Computed values

- Cu2ZrTe3 (P21/m): DFT (LDA) D(E) averaged from about 0.4 eV below to about 0.4 eV above EF 0.176 states/eV per atom
- TaV₂Ni₆Hg₃ (Cmmm, No. 65): DFT-r2SCAN D(E) averaged from about 0.4 eV below to about 0.4 eV above EF 0.796 states/eV per atom, Voigt–Reuss–Hill shear modulus 55.83 GPa, polycrystalline Young's modulus (Hill) 150.2 GPa, ν_VRH 0.345, longitudinal wave velocity of the polycrystalline aggregate 4.402 km/s, polycrystalline transverse sound velocity 2.139 km/s
- InGa₅P₂Sb₄ (P3m1, No. 156), fixed InGa₅P₂As₄ cell: N12 D(E) averaged from about 0.4 eV below to about 0.4 eV above EF 0.102 states/eV per atom
- PtSe₂O₆F₂ (P3̄, No. 147), fixed PtS₂O₆F₂ cell: rev-vdW-DF2 D(E) averaged from about 0.4 eV below to about 0.4 eV above EF 0.458 states/eV per atom
- Ta₂OsIr₂NiZn₂ (C222, No. 21), at a pressure of 10 GPa: DFT-r2SCAN D(E) averaged from about 0.4 eV below to about 0.4 eV above EF 0.386 states/eV per atom
- W₅Mo₇ (P2/m, No. 10), +2% biaxial strain parallel to (001): DFT-r2SCAN D(E) averaged from about 0.4 eV below to about 0.4 eV above EF 0.510 states/eV per atom, elastic strain energy 18.85 meV atom⁻¹, mean in-plane normal stress in the tension-positive convention 9.631 GPa
- TiNb₃Pd₁₂ (P3̄m1, No. 164), fixed Zr₃TiPd₁₂ cell: DFT-PBEsol D(E) averaged from about 0.4 eV below to about 0.4 eV above EF 0.931 states/eV per atom
- Nb7Pt (R-3m): DFT-PBEsol D(E) averaged from about 0.4 eV below to about 0.4 eV above EF 0.816 states/eV per atom, Voigt–Reuss–Hill shear modulus 72.60 GPa, polycrystalline Young's modulus (Hill) 194.4 GPa, second-order elastic constant C11 294.8 GPa, second-order elastic constant C12 150.2 GPa, second-order elastic constant C13 154.7 GPa